Simulation summary

formula & symmetry & method & calculated bandgap energy [eV] \\
\hline
ordered Sc$_{0.5}$Al$_{0.5}$N & P4/mmm, #123 & DFT (LDA) & 0.55 \\